DFT results

The band of the bend of OH bonded to Si (the highest in wavenumber of 3 such; one mode per cell) at the reacting site before the step Zr-O-H* + HfCl4 → Zr-O-HfCl3* + HCl (earlier: ZrCl4 binds at O-H and loses Cl as HCl, then H2O replaces the grafted group's Cl with OH, releasing HCl (three times)) on α-cristobalite SiO2(101) with 4.9 single silanols per nm² (1.6 nm² cell) was studied in r2SCAN+rVV10 (remark: such values missed their lab check in r2SCAN+rVV10), where its vibrational frequency in the harmonic approximation equals 1086 cm-1 and its harmonic freq. (deuterated, H → D) equals 809 cm-1.